First-principles data

Si(111), with one CH3 on each top Si atom, recoil ejection of Si from the surface, kick along the outward normal to the Si atom, which has 4 Si-Si bonds to the surface and lies 3.09 Å below the highest atom, 1.15 nm² cell at 0 K by r²SCAN molecular dynamics (remark: not checked against measurements) -> estimated outward kinetic energy of the ejected Si atom after a recoil of 16.5 eV 0.13 eV
Si₀.₅Ge₀.₅(100)-p(2×2) (clean, buckled dimers), recoil ejection of Si from the surface, kick along the outward normal to the Si atom, which has 3 Si-Ge bonds to the surface and lies 0.88 Å below the highest atom, 1.22 nm² cell at 0 K by r²SCAN molecular dynamics (remark: not checked against measurements) -> estimated outward kinetic energy of the ejected Si atom after a recoil of 6.391 eV 0.07 eV, estimated outward kinetic energy of the ejected Si atom after a recoil of 8.62 eV 2.51 eV